## cubic Y2O3 (Ia-3), vacancy of O, charge +1, spin 1/2, about C1 symmetry, nucleus: O with 4 Y at 2.17 to 2.35 Å, 6.23 Å from the atom with the most spin
r²SCAN on HSE06 geometries results
remark: in a test radical the isotropic part was over 25% off the all-electron value
¹⁷O A_iso: -8.81 MHz
¹⁷O anisotropic HFCC A_aniso (A∥ = A_iso + 2A_aniso): -1.46 MHz

## amorphous In-Ga-Zn oxide (In:Ga:Zn = 4:1:1), In atom (bonded to 5 O; 3.53 Å from the defect) at interstitial H (charge -1; as a hydroxyl; nearest metals In at 2.6 Å, In at 2.6 Å, Zn at 2.7 Å, In at 2.8 Å and In at 2.8 Å)
r²SCAN results
remark: not checked against measurements; a learned potential made the glass; metals trap two of the electrons, and in HSE06 such forms are almost never as stable as charge +1; without the cell's charged background, about 0.2 eV higher per unit of positive charge; with the core hole its sign may differ
initial-state chemical shift of the In 1s binding energy from its mean in the defect-free film: -0.18 eV
initial-state In 1s core-level binding energy shift relative to the same atom in the defect-free structure: 0.03 eV

## zinc-blende indium monoarsenide (F-43m, cubic), Se_As, using elemental reference phases for the atomic chemical potentials
r²SCAN+rVV10 with HSE06 band edges results
remark: not checked against measurements
formation energy with the Fermi level at midgap: -0.89 eV
lowest-formation-energy charge state at midgap: 1 e

## single Al adatom on 4H-SiC(0001), with one H on each top Si atom, not reacted with the substrate
r²SCAN+rVV10 results
remark: this method missed its lab check
adatom adsorption energy vs. free atom, sign chosen so that positive means bound: 0.30 eV

## dried amorphous SiO2, with strained, exposed Si and 1.4 free OH per nm², reaction O-H* + RuO4 → O-RuO3(OH)*, 1.45 nm² cell
optB88-vdW//r²SCAN+rVV10 results
remark: not checked against measurements; one patch of a glass that a learned potential made; the slab has a lower form
E(adsorbed products) − E(separated reactants): 0.36 eV

## reaction Ni(CH2CHCH)* → Ni* + CH2CHCH* on Si-terminated NiSi2(111)
r²SCAN+rVV10//rev-vdW-DF2 results
remark: the same calculation in rev-vdW-DF2 missed its lab check; the saddle is mainly another motion than the bond's breaking
reaction barrier measured from the adsorbed reactant: 0.73 eV

## single Ru adatom on free-standing pristine monolayer 1H-WSe2 under 4% biaxial tensile strain
RPBE on r²SCAN+rVV10 geometries results
remark: not checked against measurements
energy barrier for passing through the monolayer from its lowest-energy site: 0.98 eV

## Cu(111) (clean surface), reaction SiH2I2 → SiH2I* + I* at a full inhibitor layer of aniline (bound by aniline → C6H6N* + ½ H2; 5.4 per nm²), less one molecule per cell,, 1.48 nm² supercell, gas pressure 10 Pa
transition-state theory on rev-vdW-DF2//r²SCAN+rVV10 results
remark: not checked against measurements; from a constrained structure, not a true saddle; the top may be a constrained point on the way into the layer; with estimated vibrations
log10[k(400 °C)/s⁻¹] for the adsorbed precursor state reacting: 8.4

## Mn5Si3-type Zr5Si3 (P63/mcm), r2SCAN structure
PBEsol + Boltzmann transport with a constant relaxation time results
remark: the same calculation in r2SCAN missed its lab check on Hall coefficients for a constant mean free path; a component's sign depends on the scattering that is assumed
295 K ordinary Hall coeff. (low field, B along a, − for electrons, + for holes): 0.395 ×10⁻¹⁰ m³/C
normal Hall coefficient at 295 K in a weak magnetic field parallel to c (negative for n-type conduction): 10.5 ×10⁻¹⁰ m³/C
directionally averaged low-field Hall coefficient R_0 at T = 295 K: 3.76 ×10⁻¹⁰ m³/C

## β-Si3N4 (P63/m), interstitial Ir, net spin 1 μB at charge 0 and 0 μB at charge -1
HSE06 results
remark: such values missed their lab check
ΔE_rel at q = 0, initial geometry q = -1: 1.52 eV
Huang–Rhys factor S for relaxation in charge state 0 from the geometry of charge state -1: 71
effective vibrational energy ħΩ of the charge 0 state along the 0/-1 configuration coordinate: 19 meV
ΔE_rel at q = -1, initial geometry q = 0: 1.40 eV
Huang–Rhys factor S for relaxation in charge state -1 from the geometry of charge state 0: 57
effective vibrational energy ħΩ of the charge -1 state along the 0/-1 configuration coordinate: 21 meV

## the gas-phase dissociative electron attachment e⁻ + SiOF(OH) → SiF(OH) + O⁻
ωB97M-V//ωB97X-D3(BJ) results
remark: not checked against measurements
0 K thermochemical threshold energy: 3.88 eV

## W(110) (clean surface), reaction Ru(EtCp)(NC4H4) → C11H12NRu* + H* (by C-H scission; Ru(EtCp)(NC4H4) = (ethylcyclopentadienyl)(pyrrolyl)ruthenium), surface cell area 1.13 nm²
r²SCAN+rVV10 results
C–H separation at the saddle point for the bond that breaks: 1.45 Å
lower bound on the imaginary frequency along the reaction coordinate at the transition state: 983 cm-1
ΔE_ZPE of the transition state with respect to the isolated reactants: -0.27 eV

## CpMo(CO)2NO/(CH3)3CNH2 thermal ALD process for Mo on Mo(110), doses: 10 Pa for 2 s then 100 Pa for 10 s, with 5 s purges
a mean-field microkinetic model on rev-vdW-DF2 (worse than guessing on published processes) results
remark: this model missed its lab check; the model has no sink for the precursor's carbon, so any that stays limits growth; no growth of Mo, with solid C favoured; that may be false, as this functional puts deposition too far uphill; not yet steady
net growth per cycle (GPC) of Mo at 400 °C: 0.00 atoms/nm²

## ZnO (wurtzite), Li content 16.7% and Sc content 16.7% of cation sites, stress-free, Zn32Li8Sc8O48 SQS supercell, one configuration
LDA results
remark: not checked against measurements
thickness coupling coefficient kt²: 23.5 %

## amorphous indium gallium zinc oxide with an atomic ratio of In:Ga:Zn = 3:1:1, In atom (bonded to 5 O; 3.64 Å from the defect) at interstitial H (charge -1; as a hydroxyl; nearest metals In at 2.7 Å, In at 2.7 Å, In at 3.0 Å, In at 3.3 Å and In at 3.5 Å)
r²SCAN results
remark: not checked against measurements; a learned potential made the glass; it may ionize in a larger cell; metals trap two of the electrons, and in HSE06 such forms are almost never as stable as charge +1; without the cell's charged background, about 0.2 eV higher per unit of positive charge; with the core hole its sign may differ
initial-state chemical shift of the In 1s binding energy from its mean in the defect-free film: 0.20 eV
initial-state In 1s core-level binding energy shift relative to the same atom in the defect-free structure: 0.00 eV

## gaseous HfH(iPr)3, name: hydridotriisopropylhafnium
ωB97M-V//ωB97X-D3(BJ) results
remark: the ion is at best metastable
Hf 5d character of the excess-electron orbital in the relaxed anion: 84 %
Hf 6s character of the excess-electron orbital in the relaxed anion: 8 %
r_rms (added-electron orbital, anion at its optimized geometry): 1.8 Å